According to DFT (r2SCAN), Y2ZnIn in Imm2 has a formation energy of -0.43 eV per atom. At the SevenNet-l3i5 (machine-learned potential) level, Ag₄SnSb in P4mm, No. 99 shows a formation energy of 0.03 eV per atom. At the DFT (r2SCAN) level, Mg₄ScAlO₇ in P6₃/mmc, No. 194 shows a formation energy of -3.20 eV per atom. At the SevenNet-l3i5+D3(BJ) (machine-learned potential) level, C₇H₃F₂Bi in P2₁/m, No. 11 shows a formation energy of -0.07 eV per atom. According to DFT-PBEsol, Sr₂SiH₈ in C2/m, No. 12 has a formation energy of -0.25 eV per atom. According to AM05, Co₂NbGe₂ in P4/mbm, No. 127 (remark: doubtful: it includes the strain energy of another functional's geometry) has a formation energy of -0.28 eV per atom. At the hybrid DFT (HSE06) level, TaNi₃Si₂ in C2/m, No. 12 shows a formation energy of -0.54 eV per atom. At the hybrid DFT (HSE06) level, Zr3PdNi3P4 in Pm (remark: doubtful: it includes the strain energy of another functional's geometry) shows a formation energy of -1.13 eV per atom.